Crystal	Symmetry	Functional	Result
tetragonal Ca2MnCu3As4	P-4m2, No. 115	r²SCAN	volume per atom 18.1 A^3/atom
rhombohedral Sr4MgIn2	R-3m, No. 166	r²SCAN	D(E_F) 0.81 per eV per atom